Calculated properties

With HSE06 + one-dimensional multiphonon theory, we obtain for O on the As site (OAs) in cubic GaAs (net spin 1 μB at charge 0 and 0 μB at charge -1) (remark: one charge is never the lowest (negative U); one vibration describes it poorly; from an extrapolated curve; such values missed their lab check badly, and real capture can be far faster) a σp(T = 300 K) for direct multiphonon capture of a hole at a defect of charge -1 of 4e-14 cm², a σp(T = 150 K) for direct multiphonon capture of a hole at a defect of charge -1 of 1e-13 cm², a σp(T = 450 K) for direct multiphonon capture of a hole at a defect of charge -1 of 2.2e-14 cm², a nonradiative hole capture coefficient at 300 K, direct multiphonon emission, for a centre initially in charge state -1 of 6.1e-07 cm³/s and an Ea of the hole-capture cross-section σp(T) around 300 K (initial charge state q = -1) of -0.04 eV.

Calculations on Cu on Ge's site in rutile GeO2 (P42/mnm) (net spin 3 μB at charge 0 and 2 μB at charge -1) with DD-r²SCAN + one-dimensional multiphonon theory with HSE06 coupling (remark: from an extrapolated curve; near or past the s-wave limit, so it only shows fast capture; such values missed their lab check badly, and real capture can be far faster) yield a σp(T = 300 K) for direct multiphonon capture of a hole at a defect of charge -1 of 1.8e-12 cm².

With HISS + one-dimensional multiphonon theory with HSE06 coupling, we obtain for a Cl–vacancy defect pair (ClC–VSi) in 4H-SiC (P6₃mc, No. 186) (on the hexagonal site of Si and the quasi-cubic site of C, net spin 1 μB at charge +2 and 2 μB at charge +1) (remark: the spin is unsure; may be a broken-symmetry spin state; other routes probably dominate; such values missed their lab check badly, and real capture can be far faster) a σp(T = 300 K) for direct multiphonon capture of a hole at a defect of charge +1 of 2.9e-20 cm².

Calculations on vanadium on the Sn site in tetragonal rutile SnO₂ (net spin 0 μB at charge +1 and 1 μB at charge 0) with r²SCAN + one-dimensional multiphonon theory with HSE06 coupling (remark: other routes probably dominate; depends on where the coupling is taken; such values missed their lab check badly, and real capture can be far faster) yield an electron trapping cross-section at 300 K, direct multiphonon mechanism, trap charge +1 before capture of 2.1e-16 cm².

Calculations on Zn on the In site (ZnIn) in bixbyite In₂O₃ (on the In site with 6 O neighbours at a mean 2.19 Å, net spin 2 μB at charge +1 and 1 μB at charge 0) with DD-r²SCAN + one-dimensional multiphonon theory with HSE06 coupling (remark: the same atoms are lower as another defect; from an extrapolated curve; other routes probably dominate; such values missed their lab check badly, and real capture can be far faster) yield an electron trapping cross-section at 300 K, direct multiphonon mechanism, trap charge +1 before capture of 3e-18 cm².

With HISS + one-dimensional multiphonon theory with HSE06 coupling, we obtain for a Sc–vacancy defect pair (ScHf–VO) in monoclinic HfO₂ (P2₁/c, No. 14) (on the O site with 3 Hf neighbours at a mean 2.08 Å, net spin 1 μB at charge 0 and 0 μB at charge -1, in a metastable form at charge -1) (remark: other routes probably dominate; such values missed their lab check badly, and real capture can be far faster) an electron trapping cross-section at 300 K, direct multiphonon mechanism, trap charge 0 before capture of 2.3e-17 cm².

Calculations on Ca on Ga's site next to Mn on Ga's site in wurtzite GaN (P63mc) (net spin 4 μB at charge -1 and 5 μB at charge -2) with DD-r²SCAN + one-dimensional multiphonon theory with HSE06 coupling (remark: the pair isn't bound at some charges; other routes probably dominate; such values missed their lab check badly, and real capture can be far faster) yield an electron trapping cross-section at 300 K, direct multiphonon mechanism, trap charge -1 before capture of 2.8e-19 cm².

With r²SCAN + one-dimensional multiphonon theory with HSE06 coupling, we obtain for a Mg–vacancy defect pair (MgGa–VGa) in β-Ga₂O₃ (on the Ga site with 4 O neighbours at a mean 1.84 Å and the Ga site with 6 O neighbours at a mean 2.00 Å, net spin 2 μB at charge -2 and 1 μB at charge -3, in a metastable form at charge -2) (remark: the pair isn't bound at some charges; an unsure charge correction; the host also self-traps holes; its two charges lie on unlike sites; from an extrapolated curve; other routes probably dominate; near or past the s-wave limit, so it only shows fast capture; such values missed their lab check badly, and real capture can be far faster) a σp(T = 300 K) for direct multiphonon capture of a hole at a defect of charge -3 of 9.6e-14 cm².

With HSE06 + one-dimensional multiphonon theory, we obtain for a Si–vacancy defect pair (SiAl–VN) in 2H-AlN (net spin 1 μB at charge +1 and 0 μB at charge 0) (remark: other routes probably dominate; depends on where the coupling is taken; such values missed their lab check badly, and real capture can be far faster) an electron trapping cross-section at 300 K, direct multiphonon mechanism, trap charge +1 before capture of 6.3e-19 cm², an electron trapping cross-section at 150 K, direct multiphonon mechanism, trap charge +1 before capture of 5.7e-19 cm², an electron trapping cross-section at 450 K, direct multiphonon mechanism, trap charge +1 before capture of 1.1e-18 cm², an electron trapping coefficient at 300 K via direct multiphonon emission, trap charge state +1 prior to capture of 1.3e-11 cm³/s and a thermal activation energy of σn near 300 K, electron capture at q = +1 of 0.02 eV.

Calculations on C on La's site in hexagonal La2O3 (P-3m1) (net spin 0 μB at charge +1 and 1 μB at charge 0) with HISS + one-dimensional multiphonon theory with HSE06 coupling (remark: one charge is never the lowest (negative U); from an extrapolated curve; such values missed their lab check badly, and real capture can be far faster) yield an electron trapping cross-section at 300 K, direct multiphonon mechanism, trap charge +1 before capture of 6.8e-15 cm².

With HISS + one-dimensional multiphonon theory with HSE06 coupling, we obtain for a H interstitial defect (Hᵢ) in 2H-WS₂ (P6₃/mmc, No. 194) (net spin 0 μB at charge +1 and 1 μB at charge 0, in a metastable form at charge +1) (remark: one vibration describes it poorly; from an extrapolated curve; near or past the s-wave limit, so it only shows fast capture; such values missed their lab check badly, and real capture can be far faster) an electron trapping cross-section at 300 K, direct multiphonon mechanism, trap charge +1 before capture of 2.7e-13 cm².

With HISS + one-dimensional multiphonon theory with HSE06 coupling, we obtain for Ti on the Hf site (TiHf) in hafnon (HfSiO₄) (net spin 1 μB at charge -1 and 2 μB at charge -2) (remark: the carrier changes its orbital on the way; from an extrapolated curve; the repulsion is overstated; such values missed their lab check badly, and real capture can be far faster) an electron trapping cross-section at 300 K, direct multiphonon mechanism, trap charge -1 before capture of 1.8e-19 cm².

Calculations on a Pt–O defect pair (Pt_Si–Oᵢ) in diamond cubic Si (net spin 1 μB at charge +1 and 0 μB at charge 0) with r²SCAN + one-dimensional multiphonon theory with HSE06 coupling (remark: one charge would lose its carrier to a band; such values missed their lab check badly, and real capture can be far faster) yield a σp(T = 300 K) for direct multiphonon capture of a hole at a defect of charge 0 of 2.9e-15 cm².

With DD-r²SCAN + one-dimensional multiphonon theory with HSE06 coupling, we obtain for Mg on the Sc site (MgSc) in cubic Sc₂O₃ (Ia-3, No. 206) (on the Sc site with 6 O neighbours at a mean 2.12 Å, net spin 1 μB at charge 0 and 0 μB at charge -1, in a metastable form at charge -1) (remark: the same atoms are lower as another defect; from an extrapolated curve; near or past the s-wave limit, so it only shows fast capture; such values missed their lab check badly, and real capture can be far faster) a σp(T = 300 K) for direct multiphonon capture of a hole at a defect of charge -1 of 2.5e-13 cm².

With HISS + one-dimensional multiphonon theory with HSE06 coupling, we obtain for a divacancy (V2) (VC–VC) in diamond (C) (net spin 0 μB at charge +2 and 1 μB at charge +1) (remark: such values missed their lab check badly, and real capture can be far faster) a σp(T = 300 K) for direct multiphonon capture of a hole at a defect of charge +1 of 3.7e-20 cm².

Calculations on a Mg–vacancy defect pair (MgZn–VIn) in InGaZnO₄ (P2/m, No. 10) (with its cations ordered, on the In site with 6 O neighbours at a mean 2.19 Å, net spin 1 μB at charge 0 and 2 μB at charge -1, in a metastable form at charge 0) with DD-r²SCAN + one-dimensional multiphonon theory with HSE06 coupling (remark: the same atoms are lower as another defect; may be a broken-symmetry spin state; the pair isn't bound at some charges; from an extrapolated curve; near or past the s-wave limit, so it only shows fast capture; such values missed their lab check badly, and real capture can be far faster) yield a σp(T = 300 K) for direct multiphonon capture of a hole at a defect of charge -1 of 7.1e-13 cm².